{"formula": "Al3Er5Ge4Ni3", "sg": "No. 59", "case": "(151) surface, ISPIN = 1", "xc": "DFT (r2SCAN)", "workfunction [eV]": 3.91}
{"formula": "lanthanum gallium garnet (La3Ga5O12)", "sg": "No. 230", "case": "(110) surface", "xc": "DFT (r2SCAN)", "ionization potential (IP) [eV]": 6.24}
{"formula": "Ga2LaRh", "sg": "No. 65", "xc": "DFT (r2SCAN)", "shear modulus [GPa]": 35, "Young's modulus E [GPa]": 93}
{"formula": "brunogeierite (iron orthogermanate)", "xc": "DFT (r2SCAN)", "ρ [g cm⁻³]": 5.60, "decomposition energy (negative if stable) [meV per atom]": 64, "cohesive energy (E_coh) [eV per atom]": 5.06, "experimental value": "density 5.55 g/cm³ (spinel)"}
{"formula": "Cu2In2La", "sg": "No. 12", "case": "start: PBEsol", "xc": "G0W0@PBEsol", "quasiparticle residue Z_F at the Fermi surface in G₀W₀ starting from PBEsol": 0.71, "G0W0 band narrowing at the Fermi level (PBEsol starting point) [%]": -20, "PBEsol+G0W0 occupied QP bandwidth [eV]": 9.03}
{"formula": "ordered Cd0.5Zn0.5Te0.5S0.5", "sg": "No. 160", "case": "temperature: 300, mass of: S, mass: 79.0", "xc": "Boltzmann equation in r²SCAN+rVV10, with S's mass set to 79", "share of κ_lat due to interband phonon tunnelling at 300 K (r2SCAN, Boltzmann equation, mass substitution on one element) [%]": 1.02, "Γ_4ph/Γ_total of heat-carrying phonons at 300 K (r2SCAN, BTE, mass of one element changed) [%]": 16.8, "mean free path above which phonons carry half of the heat at 300 K (Boltzmann transport equation, r²SCAN, altered mass for one element) [nm]": 107.8, "lattice thermal conductivity along the a axis at 300 K from the Boltzmann transport equation in r2SCAN with the atomic mass of one element changed [W m-1 K-1]": 8.42, "phonon thermal conductivity along the b axis at T = 300 K from r²SCAN Boltzmann transport calculations with the mass of one atomic species modified [W m-1 K-1]": 8.42, "r²SCAN Boltzmann transport lattice thermal conductivity κ_lat along c at 300 K with an artificial mass for one element [W m-1 K-1]": 6.64}
{"formula": "AgAlSnTe4", "sg": "No. 82", "xc": "hybrid DFT (HSE06)", "computed direct gap E_g^dir [eV]": 1.68, "ρ [g cm⁻³]": 5.34, "decomposition energy (negative if stable) [meV per atom]": -2}
{"formula": "BaSbTb", "sg": "No. 139", "xc": "DFT (r2SCAN)", "average volume per atom [Å^3/atom]": 36.4}
{"formula": "CrTeBr", "sg": "Pmmn", "case": "(013) surface", "xc": "r²SCAN+rVV10", "workfunction [eV]": 5.74}
{"formula": "nickel stannate (NiSnO3)", "sg": "No. 148", "xc": "r²SCAN+U", "MFP above which phonons contribute half of κ_L at 300 K from the Boltzmann transport equation with r²SCAN+U [nm]": 108.3, "relative weight of four-phonon processes in the scattering of heat-conducting phonons at 300 K (r2SCAN+U Boltzmann transport) [%]": 3.0}
{"formula": "Pd5Sr4Zn3", "sg": "No. 187", "xc": "r²SCAN, with independent particles", "film k at 248 nm": 1.65, "film n at 248 nm": 1.00}
{"formula": "Ru3YZr2", "sg": "No. 164", "xc": "DFT (r2SCAN)", "average volume per atom [Å^3/atom]": 18.0}
{"formula": "La2O2(O2)", "sg": "C2/m", "xc": "hybrid DFT (HSE06)", "computed bandgap energy [eV]": 5.28}
{"formula": "Ga4O9V2", "sg": "No. 12", "case": "temperature: 300", "xc": "DFT (r2SCAN)", "fractional four-phonon contribution to the inverse lifetime of heat-carrying phonons at 300 K from Boltzmann transport theory at the r2SCAN level [%]": 4.9, "phonon MFP at 50% of cumulative κ_L at 300 K from the Boltzmann transport equation with r2SCAN [nm]": 92.0}
{"formula": "O4SnZr", "sg": "No. 65", "xc": "strained cells' stresses (r²SCAN)", "longitudinal modulus M passed to AMSET [GPa]": 339}
{"formula": "CsCl-type MgY", "case": "(110) surface", "xc": "DFT (r2SCAN)", "workfunction [eV]": 3.66}